DFT results

BaAsP2 [P-1] by PET-OMat-S (machine-learned potential) -> heat of formation -0.6 eV per atom
monoclinic HfCu2Mg2SiO8 [C2/m, monoclinic] by GGA-PBEsol -> heat of formation -2.2 eV per atom
rhombohedral Zn2Hg2CdSe5 [R3m, rhombohedral] by PET-MAD-S 1.6 (machine-learned potential) -> heat of formation -0.6 eV per atom
monoclinic Ni3Pd2Pt2Fe [P2/m, monoclinic] by AM05 (remark: doubtful: it includes the strain energy of another functional's geometry) -> heat of formation 0.0 eV per atom